Formula, Space group, System, Functional, Remark, Result
Br in place of one Si atom 4.5 Å below the Mo/Si-terminated tetragonal MoSi2(110) surface, -, -, r2SCAN+rVV10 on rescaled rev-vdW-DF2 geometries, the same calculation in rev-vdW-DF2 missed its lab check on pure metals, "substitution energy (Br taken from gaseous HBr minus ½ H2, Si returned to solid Si) 4.45 eV"
ruthenium metal, "P6₃/mmc, no. 194", "free-standing [2-1-10] NW (diameter 0.8 nm), periodic cell of 10 atoms, current parallel to the wire, at 300 K", PBEsol on rescaled r2SCAN geometries, not checked against measurements; functionals differ widely on its moments, ballistic conductance (Fermi level shifted by -0.2 eV) 8.19 G₀; ballistic conductance (Fermi level shifted by -0.1 eV) 8.56 G₀; ballistic conductance (Fermi level shifted by +0.1 eV) 11.4 G₀; ballistic conductance (Fermi level shifted by +0.2 eV) 9.97 G₀
gas-phase dissociative ionization e⁻ + Si(allyl)Me3 → SiMe3⁺ + allyl + 2 e⁻, -, -, PBE0-D3(BJ)//ωB97X-D3(BJ), not checked against measurements, thermochemical threshold energy at 0 K 9.31 eV
silicon, -, "sulfur–aluminum defect pair (S_Si–Al_Si), charge 0, spin 1/2, about Cs symmetry, nucleus: Si with 4 Si at 2.35 to 2.36 Å, 3.66 Å from the atom with the most spin", PBEsol on HSE06 geometries, -, net spin on the atom (in its Voronoi cell) 0.018 electrons